Calculated properties

## MgZnO2 (Pmc21) with Nb on 6.25% of the Mg sites (1.3×10²¹ cm⁻³), ordered alloy, periodic array of neutral dopants, at the undoped r2SCAN lattice, no spin-orbit coupling
LAK on r2SCAN geometries results
remark: not checked against measurements
magnetic moment per dopant: 2.02 μB
magnetic moment on Nb: 1.51 μB
magnetic moment on Nb's neighbors: 0.12 μB

## In2O3 (Ia-3) with Pb on 6.25% of the In sites (1.9×10²¹ cm⁻³), periodic array of neutral dopants, site beside 6 O, at the undoped r2SCAN lattice, site symmetry 2, no spin-orbit coupling
DFT (r2SCAN) results
remark: not checked against measurements; another form is close in energy, and other methods may prefer it; its carriers are neither clearly free nor bound
magnetic moment per dopant: 0.20 μB
magnetic moment on Pb: 0.06 μB
magnetic moment on Pb's neighbors: 0.11 μB

## V-doped 3C-SiC (F-43m) with 3.12% of the Si sites substituted (1.5×10²¹ cm⁻³), periodic array of neutral dopants, at the undoped r2SCAN lattice, site symmetry -42m, no spin-orbit coupling
TASK on r2SCAN geometries results
remark: not checked against measurements; another form is close in energy, and other methods may prefer it
magnetic moment per dopant: 1 μB
magnetic moment on V: 1.10 μB
magnetic moment on V's neighbors: -0.16 μB

## heavily doped InGaZnO₄ (R3m) in which 1.4×10²¹ selenium atoms per cm³ replace 11.1% of the gallium atoms, crystal with Ga and Zn in separate layers, periodic array of neutral dopants, at the undoped r2SCAN lattice, site symmetry m
DFT (r2SCAN) results
remark: not checked against measurements; another form is close in energy, and other methods may prefer it
magnetic moment per dopant: 1 μB
mean linear lattice strain if the cell were freed: 0.388 %
lattice strain along c if the cell were freed: -0.178 %
lattice strain perpendicular to c if the cell were freed: 0.671 %
linear lattice strain per dopant density: 2.85 Å³
calculated change in the band gap from the dopants' lattice strain alone: -0.031 eV

## SiGe (F-43m) with Cd on 3.12% of the Si sites (7.3×10²⁰ cm⁻³), ordered alloy, periodic array of neutral dopants, at the undoped r2SCAN lattice, no spin-orbit coupling
HSE06 on r2SCAN geometries results
remark: not checked against measurements; unreliable, as the coarse k-mesh may polarize the carriers falsely; its carriers are neither clearly free nor bound
magnetic moment per dopant: 2 μB
magnetic moment on Cd: 0.16 μB
magnetic moment on Cd's neighbors: 0.47 μB

## P3̅m1 HfS₂ with As at 6.2×10²⁰ cm⁻³ on 2.08% of S sites, bulk layered crystal, periodic array of neutral dopants, at the undoped r2SCAN+rVV10 lattice, no spin-orbit coupling
TASK on r2SCAN+rVV10 geometries results
remark: not checked against measurements
magnetic moment per dopant: 1 μB
magnetic moment on As: 0.33 μB
magnetic moment on As's neighbors: 0.05 μB

## CdTe (F-43m) with Cu on 6.25% of the Cd sites (9.0×10²⁰ cm⁻³), periodic array of neutral dopants, at the undoped r2SCAN+rVV10 lattice, no spin-orbit coupling
TASK on r2SCAN geometries results
remark: not checked against measurements
magnetic moment per dopant: 0.35 μB
magnetic moment on Cu: 0.07 μB
magnetic moment on Cu's neighbors: 0.13 μB

## AlP (F-43m) with O on 6.25% of the P sites (1.5×10²¹ cm⁻³), periodic array of neutral dopants, at the undoped r2SCAN lattice, site symmetry 3m, no spin-orbit coupling
LAK on r2SCAN geometries results
remark: not checked against measurements
magnetic moment per dopant: 1 μB
magnetic moment on O: 0.07 μB
magnetic moment on O's neighbors: 0.19 μB